Calculated properties

r²SCAN run on ClZr, neutral antisite chlorine on the zirconium sublattice in a sheet, 36-atom cell (remark: doubtful) finished: work function φ = 4.5 eV